First-principles data

[PET-OMat-S (machine-learned potential)] Ti6Ga2C (Fm-3m, cubic): lowest zone-centre optic mode frequency (negative when imaginary) = 121.3 1/cm
[PBEsol] Ba2In6Sn (P-3m1, trigonal): lowest zone-centre optic mode frequency (negative when imaginary) = 42.22 1/cm
[PET-MAD-S 1.6 (machine-learned potential)] BaAu3Bi3 (P63/m, hexagonal): lowest zone-centre optic mode frequency (negative when imaginary) = 15.58 1/cm
[MEAM (force field)] Mn2Fe3Ni2 (C2/m, monoclinic) (remark: not the ground state): lowest zone-centre optic mode frequency (negative when imaginary) = 111.4 1/cm